DFT (r2SCAN) predicts that Al7InN2P6 [Pmm2] (uniaxial strain ε = +1.2% along [010]) has a V/N of 18.2 Å³ per atom.
DFT (LDA) predicts that KIF [I4/mmm] has a calculated min. direct gap of 1.088 eV.
SevenNet-l3i5 (machine-learned potential) predicts that Mg4Nb2O9 [P63/m] (remark: without LO-TO splitting) has a highest-frequency Γ mode without LO–TO splitting of 794 cm-1.
DFT (PBEsol) predicts that In4YLa3 [P4/mmm] (uniaxial strain ε = +4.5% along [100]) has a mean density of states in a window of roughly ±0.2 eV centred on EF of 0.590 states/eV per atom.